| Formula | Space group | Method | Remark | Enthalpy of mixing ΔH_mix from the P-1 end members Sb4Se3Te3 and Sb4S3Te3 [meV atom⁻¹] |
|---|---|---|---|---|
| Sb4SeS2Te3 | Cm | HSE06 | doubtful: it includes the strain energy of another functional's geometry | 0.785 |